| crystal | space group | functional | remark | minimum first-shell distance around Na [Å] | longest Na bond length in the first coordination shell [Å] |
|---|---|---|---|---|---|
| NaSbF6 | Fm-3m | r2SCAN | doubtful | 2.245 | 2.245 |